Compound, Symmetry, System, Method, Remark, Electron effective mass [m_0]
indium gallium aluminum nitride In5GaAlN7, "R3m, No. 160", -1% strain applied along the [0001] axis, DFT-PBEsol, -, 0.11
lead magnesium zinc sulfide Pb2MgZnS4, "Pm, No. 6", -, DFT-r2SCAN, -, 0.60
AlNF, "C2/m, No. 12", at the lattice parameters of InNF, TASK, -, 0.60
SnCaTeO6, "P312, No. 149", "uniaxial strain ∥ [1-100]: +3%, transverse dimensions constant", SG4, -, 0.41
barium calcium oxide Ba4CaO5, "I4/m, No. 87", -, rSCAN, doubtful, 0.56
GaIn7Se4S4, "P3m1, No. 156", biaxially strained by -1.5% in the (0001) plane, rev-vdW-DF2, -, 0.12
Sn2H2Cl4, "P21/c, No. 14", -, PBEsol+D3, doubtful: it relaxed to a cell whose proportions differ from the given one's by over 8%, 1.19
KLaSiSe2S2, P21, -, DFT-HSE06, -, 1.37